crystal	symmetry	case	functional	remark	result
tetragonal BaTiO3	P4mm	-3% uniaxial strain along [001]	rigid-ion Morse (force field)	doubtful	E$_{strain}$ 5.203 meV/atom; applied uniaxial stress (σ > 0 for tension) -4.456 GPa
ZrSn$_3$S$_4$Se$_4$	P3m1	+2.4% equibiaxial strain in (0001)	optB86b-vdW	-	directional harmonic mean hole mass ⟨1/m$_h$*⟩⁻¹ 0.279 mₑ